At the r2SCAN with HSE06 band edges level, ZnS(110) contacted by AuGa2 (remark: this method failed a lab check: a barrier's change between two contacts on one III–V crystal; this method failed a lab check: a barrier's change between two nitrides or other such compounds on Si or Ge) shows an n-type barrier height of 1.31 eV and a p-type barrier height of 2.05 eV.